Simulation summary

When loss of one H from adsorbed SiH$_3$OC(CH$_3$)(CHC(CH$_3$)(O)) to adsorbed SiH$_2$OC(CH$_3$)(CHC(CH$_3$)(O)) plus adsorbed H on Ni/Si-terminated NiSi(010) in the b < a < c setting is calculated with harmonic transition-state theory on RPBE//rev-vdW-DF2 (remark: the barrier may be too low, as DFT didn't follow the whole path), the base-10 logarithm of the per-site reverse rate constant in s⁻¹ at 300 °C and unit coverages is 5.9 and the log10 of the reaction probability per incident gas molecule at 300 °C is -0.4.

We ran harmonic transition-state theory on RPBE//rev-vdW-DF2 on CH$_3$CCHCCH$_3$* → CH$_3$CCHCCH$_2$* + H* on θ-CuAl$_2$(101) (Al/Cu-terminated) and found that its base-10 logarithm of the per-site reverse rate constant in s⁻¹ at 300 °C and unit coverages is 5.4.

We ran harmonic transition-state theory on r²SCAN+rVV10//rev-vdW-DF2 on HCl_ad → Cl_ad + H_ad on WSi$_2$(112) (tetragonal, Si termination, preadsorbed F at 12.1 nm⁻²) (lateral cell area: 1.24 nm²) (remark: the same calculation in rev-vdW-DF2 missed its lab check on clean surfaces' barriers; the surface itself rearranges; the layer rearranges into a higher form than its reference, and a lower one may exist; the layer has a lower arrangement that the search missed; the search may have missed a lower arrangement of the layer; may include a further rebuilding of the surface; the saddle is mainly another motion than the bond's breaking) and found that its base-10 logarithm of the per-site reverse rate constant in s⁻¹ at 300 °C and unit coverages is -4.4.

When the surface reaction O$_3$* → O$_2$* + O* on the (0001) face of ruthenium at an initial methylcyclopentadienyl (MeCp) coverage of 1.9 nm⁻² (lateral cell area: 1.59 nm²) is calculated with harmonic transition-state theory on rev-vdW-DF2 (remark: this method missed its lab check on clean surfaces' barriers; an adsorbed state may be short-lived; no saddle, as the path falls straight to the products; may be too fast, as any rise to the separated fragments isn't counted; a reactant or product has no intact minimum), the base-10 logarithm of the per-site reverse rate constant in s⁻¹ at 300 °C and unit coverages is -11.4.

We ran harmonic transition-state theory on r²SCAN+rVV10//rev-vdW-DF2 on the reaction SiH4* + Cl* → SiH3* + HCl* on Rh(211) precovered with 5.6 Cl per nm² (1.07 nm² cell) (remark: the same calculation in rev-vdW-DF2 missed its lab check on clean surfaces' barriers; an adsorbed state may be short-lived; only an estimate, as no saddle converged; the slab's lower magnetic state isn't used) and found that its base-10 logarithm of the per-site reverse rate constant in s⁻¹ at 300 °C and unit coverages is -8.5.

We ran harmonic transition-state theory on RPBE//rev-vdW-DF2 on the Si$_2$H$_6$* + Cl* → SiH$_3$SiH$_2$* + HCl* step on Si-terminated CoSi$_2$(111) bearing a Cl precoverage of 9.0 atoms per nm² (lateral cell area: 1.12 nm²) (remark: the surface itself rearranges; the layer rearranges into a higher form than its reference, and a lower one may exist; an adsorbed state may be short-lived; the barrier may be too high, as the path starts above the reactants' lowest state; may include a further rebuilding of the surface) and found that its base-10 logarithm of the per-site reverse rate constant in s⁻¹ at 300 °C and unit coverages is -4.3.

We ran harmonic transition-state theory on RPBE//rev-vdW-DF2 on the Si$_3$H$_8$* + Cl* → SiH$_3$SiH$_2$SiH$_2$* + HCl* step on Si-terminated NbSi$_2$(10-12) bearing a Cl precoverage of 9.1 atoms per nm² (lateral cell area: 1.53 nm²) (remark: the surface itself rearranges; the layer rearranges into a lower form than its reference; the layer rearranges into a higher form than its reference, and a lower one may exist; the layer has a lower arrangement that the search missed; the barrier may be too high, as the path starts above the reactants' lowest state; the search may have missed a lower arrangement of the layer; may include a further rebuilding of the surface) and found that its base-10 logarithm of the per-site reverse rate constant in s⁻¹ at 300 °C and unit coverages is -13.6.

We ran harmonic transition-state theory on r²SCAN+rVV10//rev-vdW-DF2 on Si$_2$H$_6$* dissociating into SiH$_3$SiH$_2$* and H* on Ru/Si-terminated RuSi (CsCl type) (110) precovered with 6.2 CO per square nanometre (lateral cell area: 0.97 nm²) (remark: the same calculation in rev-vdW-DF2 missed its lab check on clean surfaces' barriers; the saddle has no imaginary mode on a rigid slab) and found that its base-10 logarithm of the per-site reverse rate constant in s⁻¹ at 300 °C and unit coverages is 2.2.

When the reaction Al(EtCp)(CH3)* → Al(CH3)* + (EtCp)* on Al-terminated NiAl(100) is calculated with harmonic transition-state theory on optB88-vdW//rev-vdW-DF2 (remark: the same calculation in rev-vdW-DF2 missed its lab check on barriers), the base-10 logarithm of the per-site reverse rate constant in s⁻¹ at 300 °C and unit coverages is -1.0.

When the bond-breaking step CH$_3$CH$_2$OH* → CH$_3$CH$_2$O* + H* on iodine-precovered molybdenum (110), 5.3 I nm⁻² (lateral cell area: 1.12 nm²) is calculated with harmonic transition-state theory on RPBE//rev-vdW-DF2 (remark: the layer rearranges into a higher form than its reference, and a lower one may exist), the base-10 logarithm of the per-site reverse rate constant in s⁻¹ at 300 °C and unit coverages is 5.0.

When the decomposition of AlH(CH$_3$)$_2$* to Al(CH$_3$)$_2$* + H* over Al/Rh-terminated RhAl(110) in the presence of preadsorbed atomic chlorine (5.9 atoms/nm²) (lateral cell area: 1.01 nm²) is calculated with harmonic transition-state theory on RPBE//rev-vdW-DF2 (remark: the layer rearranges into a higher form than its reference, and a lower one may exist), the base-10 logarithm of the per-site reverse rate constant in s⁻¹ at 300 °C and unit coverages is 12.4 and the log10 of the reactive uptake coefficient at 300 °C, excluding site blocking by the layer is 0.0.